PBE+D3(BJ) gives a two-dimensional crystal of In2Ga2Te2SeS (remark: doubtful: it includes the strain energy of another functional's geometry) a mixing energy relative to isostructural In4Te2SeS and Ga4Te2SeS sheets of 7.483 meV per atom.

r²SCAN gives a two-dimensional crystal of In3GaTe2SeS a mixing energy relative to isostructural In4Te2SeS and Ga4Te2SeS sheets of 6.829 meV per atom.

HSE06 predicts that a sheet of InGa3Te2SeS (remark: doubtful: it includes the strain energy of another functional's geometry) has a mixing energy relative to isostructural In4Te2SeS and Ga4Te2SeS sheets of 18.83 meV per atom.